Calculated properties

At the transition-state theory on optB88-vdW//r²SCAN+rVV10 level, the reaction [C6H5N]H* + HfCl4 → [C6H5N]HfCl3* + HCl at a full inhibitor layer of aniline (bound by aniline → C6H6N* + H*; 1.4 per nm²) on amorphous SiO₂ dried to 1.4 free OH per nm², with strained Si atoms exposed (10 Pa gas pressure, 1.45 nm² cell) (remark: not checked against measurements; from a constrained structure, not a true saddle; one patch of a glass that a learned potential made; the slab has a lower form; with estimated vibrations) shows a log10 of the net rate per site in s⁻¹, ignoring competing reactions (150 °C) of -4.3, a log10 of the net rate per site in s⁻¹, ignoring competing reactions (250 °C) of -3.3 and a log10 of the net rate per site in s⁻¹, ignoring competing reactions (350 °C) of -2.9.